Computed values

According to LDA, the (010) facet of Cd3ZnS3Te (Cm) (6.2 Å film) has an electron affinity (EA) of 4.03 eV.

According to HSE06, the (100) facet of ordered Ga0.6Al0.4Sb (C2) (9.7 Å film) has an electron affinity (EA) of 4.10 eV.

At the HSEsol level, the (100) facet of AgCuAl2Te4 (I-42m) (12.1 Å film) shows an electron affinity (EA) of 4.33 eV.

According to MS1, the (110) surface of Fr2PdH6 (Fm-3m) (12.8 Å film) has an electron affinity (EA) of 1.29 eV.

According to TASK, the (110) surface of Pb2SeTe (I41/amd) (8.9 Å film) has an electron affinity (EA) of 2.90 eV.

According to PBEsol, a neutral Rh vacancy in a sheet of RhTeCl (36-atom cell) has an electron affinity (EA) of 5.05 eV.

At the r2SCAN+D3(BJ) level, an isolated sheet of SnPt3S4Se4 (Cm) (2 layers) (remark: doubtful) shows an electron affinity (EA) of 4.99 eV.

According to HSE12s, the (100) facet of trirutile-type nickel tantalate (4.7 Å film) has an electron affinity (EA) of 4.53 eV.

According to TM, the (010) facet of Sc2Ga3AlN6 (Cmmm) (19.2 Å film) has an electron affinity (EA) of 3.23 eV.

At the LDA level, the (010) facet of Ga5AlP4As2 (Cm) (5.8 Å film) shows an electron affinity (EA) of 5.23 eV.

According to r2SCAN, the (001) facet of YScN2 (I4_1/amd) (13.9 Å film) has an electron affinity (EA) of 2.89 eV.

According to WC, a neutral O vacancy (2-fold site) in a sheet of hafnium molybdate (HfMo2O8) (33-atom cell) has an electron affinity (EA) of 5.44 eV.